Calculated properties

Formula & Space group & System & Method & Remark & Defect formation enthalpy ΔH$_f$ [eV] \\
\hline
monoclinic ordered Sn$_{0.125}$Ge$_{0.875}$ & C2/m & neutral Ge self-interstitial (Ge$_{\mathrm{i}}$), 32-atom host supercell, Ge-rich regime & PBEsol & - & 2.70 \\
rhombohedral Ba$_3$MgY$_3$Se$_8$ & R-3m & neutral Ba vacancy (VBa), supercell size: 30 atoms, reference: pure elements & HSE06 & doubtful: it includes the strain energy of another functional's geometry & 1.94 \\
tetragonal Cr$_4$AgZnS$_8$ & I-4m2 & neutral Ag antisite on the Cr site (AgCr), supercell size: 28 atoms, reference: pure elements & PBEsol & - & 2.57 \\
tetragonal MgTi$_2$Pt$_2$ & P4/mbm & neutral Mg antisite on the Ti site (MgTi), supercell size: 30 atoms, reference: pure elements & r2SCAN+SOC & doubtful: it includes the strain energy of another functional's geometry & 0.61 \\
W2RuCuAl4 & Pmm2 & neutral Cu-on-W antisite (14-fold site), 32-atom cell, from the pure elements & r2SCAN+SOC & - & -0.39 \\
cubic ScPdZn$_4$ & F-43m & neutral Pd antisite on the Sc site (PdSc), supercell size: 24 atoms, reference: pure elements & r2SCAN & - & -0.09 \\
rhombohedral Ca$_2$Pt$_3$Zn & R-3m & neutral Pt vacancy (VPt), supercell size: 24 atoms, reference: pure elements & PBEsol & - & 2.52 \\
tetragonal Cs$_2$TeCl$_4$I$_2$ & I4/m & neutral Te vacancy (VTe), supercell size: 36 atoms, reference: pure elements & r2SCAN+rVV10 & - & 3.88 \\
tetragonal La$_5$Zn$_2$Te & I4/mcm & neutral Zn antisite on the Te site (ZnTe), supercell size: 32 atoms, reference: pure elements & PET-OMat-S (machine-learned potential) & - & 2.74 \\
trigonal EuMg$_2$Sb$_2$ & P-3m1 & neutral Mg vacancy (VMg), supercell size: 30 atoms, reference: pure elements & MACE-MPA-0 (machine-learned potential) & - & 1.46 \\
tetragonal LaRhPdSi$_2$ & I-4m2 & neutral Rh antisite on the Si site (RhSi), supercell size: 25 atoms, reference: pure elements & PBEsol & - & 1.03 \\
tetragonal La$_2$Ir$_3$NiP$_4$ & P-4m2 & neutral Ir vacancy (VIr) (5-fold site), supercell size: 40 atoms, reference: pure elements & optB88-vdW & doubtful: it includes the strain energy of another functional's geometry & 1.85 \\
tetragonal MoRu$_2$Si & P4/mmm & neutral Mo vacancy (VMo), supercell size: 32 atoms, reference: pure elements & HSE06 & doubtful: it includes the strain energy of another functional's geometry & 3.16 \\
rhombohedral In$_2$Al$_6$As$_3$Sb$_5$ & R3m & neutral As antisite on the Sb site (AsSb) (site 3 of 5), supercell size: 48 atoms, reference: pure elements & SOGGA & doubtful: it includes the strain energy of another functional's geometry & -0.45 \\
tetragonal YZnGa$_2$ & P4/mmm & neutral Y vacancy (VY), supercell size: 32 atoms, reference: pure elements & r2SCAN & - & 3.31 \\
tetragonal ordered Ba$_{0.75}$Ca$_{0.25}$Se & P4/mmm & neutral Se vacancy (VSe) (next to 2 Ba and 4 Ca), supercell size: 32 atoms, reference: pure elements & HSE06 & doubtful: it includes the strain energy of another functional's geometry & 4.63 \\
La9In3C2 & P-3m1 & neutral In vacancy (site 2 of 2), 28-atom cell, from the pure elements & SevenNet-0 (machine-learned potential) & - & 1.37 \\
monoclinic ScAu$_4$ & C2/m & neutral Au vacancy (VAu), 30-atom host supercell, Sc-rich regime & MACE-MPA-0 (machine-learned potential) & - & 0.19 \\
TaRh7 & Fm-3m & neutral O interstitial, 32-atom cell, Rh-rich & r2SCAN & - & 0.28 \\
spinel Sc$_2$MnS$_4$ & - & neutral Sc antisite on the Mn site (ScMn), supercell size: 28 atoms, reference: pure elements & PET-OMat-S (machine-learned potential) & not the ground state & -2.16 \\
Cd2Hg2S3Te & Pm & neutral Te-on-S antisite (site 2 of 3), 32-atom cell, from the pure elements & AM05 & doubtful: it includes the strain energy of another functional's geometry & 0.18 \\
CaSc2In9 & P4/mmm & neutral Ca-on-Sc antisite, 24-atom cell, from the pure elements & PET-OMAD-S (machine-learned potential) & - & 0.04 \\
trigonal ordered ZnS$_{0.25}$Se$_{0.75}$ & P3m1 & neutral Zn antisite on the S site (ZnS), supercell size: 32 atoms, reference: pure elements & r2SCAN+D3(BJ)-ATM & - & 5.02 \\
Hf$_2$ZrTiTe$_8$ & - & neutral Hf vacancy (VHf) in a sheet, supercell size: 36 atoms, reference: pure elements & PBEsol & - & 4.35 \\